First-principles data

We ran r2SCAN+rVV10 on Ni4Mn3Cu (Fmm2) (remark: doubtful: it includes the strain energy of another functional's geometry) and found that its ΔE_mix vs. Pmmn NiCu and Pmmn NiMn is -293.5 meV per atom.